Calculated properties

HSE06 on r2SCAN geometries gives an In atom (bonded to 5 O at 2.05 to 2.51 Å) in low-density non-crystalline InGaZnO4 (mass density 4.75 g/cm³) (pristine structure from quench run 1) (remark: such values missed their lab check, which had only other elements; a learned potential made the glass; the sign means little, as η is near 1) a ¹¹⁵In quadrupolar coupling constant C_Q of -146 MHz.